1. surface reaction IrF₆_ads → IrF₅_ads + F_ads on Ir(111) with 9.7 × 10¹⁴ cm⁻² of preadsorbed F, 1.03 nm² of surface per periodic cell: rev-vdW-DF2 Ir-F distance in the transition state (breaking bond) 2.66 Å, magnitude of the transition state's imaginary frequency (rigid slab) 81 cm-1, net Bader charge on the adsorbate in the transition state -1.04 e, zero-point correction to the forward barrier -0.02 eV